DFT results

crystal	case	functional	mean net Bader charge of N [e]
wurtzite AlN co-doped with Sr (12.5% of cation sites) and Ge (12.5% of cation sites)	zero stress, one Al36Sr6Ge6N48 special quasirandom structure (SQS)	r2SCAN+rVV10	-2.29